DFT results

Compound  Space group  Method  Result
TlAlTe2  I4/mcm  r²SCAN+rVV10 shifted to the HSE06 gap  n(E ⊥ c) at 589 nm 3.79; refractive index along the c axis at 589 nm 3.71
Mg3Pd2Zn2Ga4  P-3m1  DFT-r2SCAN  real part of the relative permittivity at 633 nm -10; ε_2 at 633 nm 13